According to r2SCAN+rVV10, trigonal MgCl$_{2}$(0001) grown on tetragonal SnO$_{2}$(100) has a work of separation of 0.23 J/m², a shortest distance across of 3.13 Å and an interface dipole of -0.31 eV. According to r2SCAN+rVV10 with HSE06 band edges, an orthorhombic NiGe(001) contact to orthorhombic MgSiN$_{2}$(010) (remark: this method failed a lab check: a barrier's change between two metals on one substrate) has an electron barrier of 3.00 eV and a hole barrier of 2.58 eV. At the HSE06 level, Fe in place of Al, Ga or In at the interface of In0.5Al0.5As on In0.5Ga0.5As(001) (1.44×10¹⁴ per cm²) shows an energy relative to the main interface site (in place of Ga, in the interior of In0.5Ga0.5As) of -0.01 eV, an energy relative to the main interface site (in place of Ga, in the fourth atomic layer of In0.5Ga0.5As) of 0.00 eV, an energy relative to the main interface site (in place of Ga, in the second atomic layer of In0.5Ga0.5As) of 0.00 eV and an energy relative to the main interface site (in place of Al, in the interior of In0.5Al0.5As) of 0.05 eV. According to r2SCAN+rVV10 with HSE06 band edges, SbI3 on In2Se3-tet (remark: this method failed a lab check: barrier for holes) has a hole barrier from the lower sheet into the upper of 0.946 eV. According to r2SCAN, V in Ni at 850 K has a free energy of segregation to grain boundaries of -0.203 eV, a segregation energy at the deepest site of -0.264 eV and a volume added per dissolved atom of 1.738 Å³. At the r2SCAN+rVV10 with HSE06 band edges level, C2/m TaSb2(001) on R-3m RbErO2(10-14) (remark: this method failed a lab check: a barrier's change between two metals on one substrate; 4f levels left out) shows an electron barrier of 0.42 eV and a hole barrier of 4.67 eV. According to r2SCAN+rVV10, a vertical WTeS/MoSSe heterostructure of monolayers has a binding energy of 17.75 meV/Å², a spacing of 3.444 Å and an interface dipole of 0.048 eV. According to HSE06 with r2SCAN's spin-orbit shift, a vertical HfSSe/PtTeS heterostructure of monolayers has a calculated lower sheet's gap of 1.230 eV and a calculated upper sheet's gap of 1.411 eV.